First-principles data

monoclinic B5NPSb3 (space group Cm, No. 8); r2SCAN meta-GGA; average DOS within approximately ±0.2 eV of the Fermi level: 0.035 states/eV per atom
rhombohedral BaSiO3 (space group R-3m, No. 166), +0.75% isotropic strain within the (0001) plane; r2SCAN meta-GGA; volume per atom: 12.0 Å^3/atom
Co3NiAl2 (space group Cm), -0.8% biaxial strain in the (100) plane; GGA-PBEsol; volume per atom: 11.2 Å^3/atom
cubic PuNi3 (space group Pm-3m, No. 221); r²SCAN-L (remark: doubtful); formation enthalpy: -0.14 eV/atom